DFT results

Within r²SCAN+rVV10//rev-vdW-DF2, Ti(NH3)Br3(ads) → TiBr3(ads) + NH3(ads) on mixed-terminated (N/Ti) TiN(100) (remark: the same calculation in rev-vdW-DF2 missed its lab check) is found to have an activation energy from the adsorbed reactant of 0.78 eV.
the reaction AlH3Br* → AlH2Br* + H* on Al-terminated γ-TiAl(110) was studied in rev-vdW-DF2 (remark: this method missed its lab check; a bond is so stretched that an adsorbate may be little more than its pieces), where its activation energy from the adsorbed reactant equals 0.13 eV.
Within RPBE//rev-vdW-DF2, CO dissociation (CO* → C* + O*) on Mo(110) with atomic carbon preadsorbed at 8.9 nm⁻² (supercell area of 1.12 nm²) (remark: the surface itself rearranges; the layer rearranges into a higher form than its reference, and a lower one may exist; the layer has a lower arrangement that the search missed; may include a further rebuilding of the surface) is found to have an activation energy from the adsorbed reactant of 0.75 eV and an activation energy of the reverse reaction from the separately adsorbed products of 2.21 eV.
Within r²SCAN+rVV10//rev-vdW-DF2, the decomposition step of surface-bound cyclic CH2CH2CH2CH2CH2CH2 to cyclic CH2CH2CH2CH2CH2CH plus adsorbed H on W(110) (remark: the same calculation in rev-vdW-DF2 missed its lab check) is found to have an activation energy from the adsorbed reactant of 0.64 eV and a transition-state level on the energy profile, with the gas-phase reactant as zero of -0.12 eV.
Within RPBE//rev-vdW-DF2, the reaction Ru(Me-amd)(CO)2* → Ru(CO)2* + Me-amd* on Ru(10-11) (Me-amd: N,N'-dimethylacetamidinate) is found to have an activation energy from the adsorbed reactant of 0.58 eV.
the elementary step MoF6* + * → MoF5* + F* on Mo3Si(110) with Si termination was studied in optB88-vdW//rev-vdW-DF2 (remark: the same calculation in rev-vdW-DF2 missed its lab check; the barrier may be too low, as DFT didn't follow the whole path), where its activation energy from the adsorbed reactant equals 0.66 eV and its transition-state level on the energy profile, with the gas-phase reactant as zero equals -1.56 eV.
Within RPBE//rev-vdW-DF2, Me-amd ligand loss from AlH(Me-amd)* to give AlH* and Me-amd* on the (111) surface of iridium (Me-amd: N,N'-dimethylacetamidinate) (remark: a bond is so stretched that an adsorbate may be little more than its pieces) is found to have an activation energy from the adsorbed reactant of 1.53 eV.
the reaction Al(dmap)Cl* → AlCl* + dmap* on Al-terminated θ-CuAl2(001) (dmap: 1-dimethylamino-2-propoxide) was studied in RPBE//rev-vdW-DF2 (remark: DFT didn't follow the whole path), where its activation energy from the adsorbed reactant equals 1.42 eV.